Computed values

F6 Sc1 Tl1 (#148), +2.4% uniaxial strain along [0001]
functional: r2SCAN meta-GGA
unit cell dimension a: 5.273 angstrom
lattice constant c: 15.07 angstrom
mass per unit volume: 4.987 g/cc
average nearest-neighbor distance: 2.039 angstrom
minimum distance from F to its nearest neighbors: 2.021 angstrom
largest F–ligand distance in the first coordination shell: 2.167 angstrom

F6 Li1 Mo1 Tl1 (#149)
functional: GGA-PBEsol
density of states within about 0.2 eV of the Fermi energy: 0.801 states/eV per atom
spin polarisation near the Fermi level: 100 %
Hill shear modulus: 7.87 GPa
Young's modulus (Voigt–Reuss–Hill average): 21.57 GPa
elastic tensor component C$_{11}$: 39.60 GPa
elastic tensor component C$_{12}$: 27.20 GPa

lanthanum digermanide (#141), on the lattice of LaSi2
functional: r2SCAN meta-GGA
remark: without LO-TO splitting
highest Γ-point phonon frequency: 288 cm-1

Ta3W2Co (P4/mmm)
functional: HSE06 hybrid DFT
formation enthalpy: 0.02 eV/atom